DFT results

Task: estimate the r2SCAN meta-GGA result for Cd₄NiTi₄ in I4/mmm.
Answer: maximum local magnetic moment 1.16 μB, saturation magnetic polarisation J_s 0.48 T, spin polarization ratio at the Fermi energy (absolute value) 13 % and energy of the lowest non-ferromagnetic order relative to the ferromagnetic state 5 meV per magnetic atom

Q: What does r2SCAN meta-GGA give for Ga₁₂Mn₅(111) surface in Amm2?
A: The surface formation energy is 0.90 J/m².

Q: What does r2SCAN meta-GGA give for Ga2C4H12Te2IBr in P1?
A: The calculated VBM–CBM gap is 1.69 eV.

Task: estimate the HSE06 hybrid DFT result for Mg₂O₄Pb in P4₁22.
Answer: calculated VBM–CBM gap 2.92 eV

Task: estimate the r2SCAN meta-GGA result for CsGe₄Li₁₂Na₃O₁₆(001) surface in I4/m.
Answer: E_vac − E_VBM 5.23 eV

Task: estimate the HSE06 hybrid DFT result for TlLa11Nb4O28 in P1.
Answer: V/N 15.1 Å³/atom

Q: What does r2SCAN meta-GGA give for B₂C₂Ta₃ in P6₃/mmc?
A: The net magnetization is 0.00 μB/atom.

Q: What does HSE06 with spin-orbit coupling where it matters, at 300 K give for NdInO3 in Pnma (remark: without spin-orbit coupling)?
A: The conduction-band DOS effective mass from HSE06 is 0.39 mₑ.

Task: estimate the r2SCAN meta-GGA result for Cu₂O₁₆VW₃Zn₂ in P2.
Answer: mass density 7.36 g cm⁻³, E_coh per atom 5.44 eV/atom and electronic DOS g(E_F) 0.222 per eV per atom

Task: estimate the r2SCAN meta-GGA result for Al₂BiSb in Pmc2₁.
Answer: ΔH_f -0.13 eV/atom

Task: estimate the r2SCAN+U result for V₃(PO₄)₂ (vanadium(II) phosphate) in P4₃32.
Answer: net magnetization 0.00 μB/atom

Task: estimate the r2SCAN+rVV10 result for Ga6Se7 in P3m1.
Answer: mass density 5.15 g cm⁻³ and E_coh per atom 3.49 eV/atom

Task: estimate the r2SCAN meta-GGA result for PmB₆ (promethium hexaboride) in Pm-3m.
Answer: incompressibility 182 GPa

Q: What does r2SCAN meta-GGA give for AgTiV₅W₃ in P4/nmm?
A: The ΔH_f is -0.04 eV/atom.

Task: estimate the r2SCAN meta-GGA result for the (101) surface of Sc3Ti3N5 in C2/m.
Answer: work function Φ 2.86 eV

Q: What does r2SCAN meta-GGA give for CaF₂KNSr(101) surface in P2₁/m?
A: The surface formation energy is 0.45 J/m².

Task: estimate the r2SCAN meta-GGA result for InBO3 in R32.
Answer: calculated smallest direct band-gap energy E_g,dir 2.73 eV

Q: What does r2SCAN meta-GGA give for Ag₃O₅S in Cc (remark: the magnetic order is undecided)?
A: The net magnetization is 0.00 μB/atom.

Task: estimate the r2SCAN+rVV10 result for Al₂GaSe₃ in P-31m.
Answer: shear modulus 18 GPa and Young's modulus (Y) 44 GPa

Q: What does r2SCAN meta-GGA give for AgNa₃Pd₁₂ in Im-3m?
A: The V/N is 15.6 Å³/atom.

Q: What does r2SCAN meta-GGA give for Ni₃Sn₈ in P4/mmm?
A: The shear modulus is 34 GPa and the Young's modulus (Y) is 90 GPa.

Q: What does r2SCAN meta-GGA give for Ca₃MnN₃ in C2/m?
A: The V/N is 18.4 Å³/atom.

Q: What does r2SCAN+rVV10 give for PbS₂Sr in I4₁/amd?
A: The mass density is 5.57 g cm⁻³, the energy above the convex hull of competing phases is 7 meV/atom and the E_coh per atom is 4.38 eV/atom.

Task: estimate the DD-r2SCANH with spin-orbit coupling result for Cu₂GeO₃ in Cc.
Answer: calculated VBM–CBM gap 1.75 eV